DFT results

one-shot HSE06 on r2SCAN+rVV10 orbitals and geometries run on isolated slab of 6 cation layers cleaved from bulk rutile GeO2 (P42/mnm) along the (001) plane, clean surface (remark: not checked against measurements; the k-mesh can miss a band edge) finished: χ (bulk CBM, two-surface average) = 4.54 eV
r2SCAN+rVV10 run on a free-standing (11-20) film of 11 cation layers cut from wurtzite (P63mc) ZnO, bare (remark: not checked against measurements; the k-mesh can miss a band edge) finished: χ (bulk CBM, two-surface average) = 5.07 eV